Simulation summary

- RbAlSiO₄ (I4̄), fixed KAlSiO₄ cell: RS-DDH calculated lowest direct bandgap 8.670 eV
- GaBNP (P3m1), pressurized to 6 GPa: r²SCANh calculated lowest direct bandgap 1.483 eV
- Bi₃O₄Br (P4/mmm): PBEsol+D3 calculated lowest direct bandgap 1.183 eV
- Ge₃SnC₄ (P6̄m2): DFT-HSE06 calculated lowest direct bandgap 1.540 eV